DFT results

formula & system & method & remark & transition level below conduction band (0/-1) [eV] & transition level above valence band (+1/-1) [eV] & transition level above valence band (0/-1) [eV] \\
\hline
single N-for-O substitution in a low-density model of amorphous InGaZnO4 at 5.24 g/cm³ & oxygen position formerly bound to gallium (1.82 Å), zinc (1.90 Å) and indium (2.11 Å) & HSE06 (relaxed in HSE06) & a learned potential made the glass; not checked against measurements, and a related check on crystals missed; one site in one model; includes a lasting rearrangement of the glass & 0.91 & 1.48 & 1.82 \\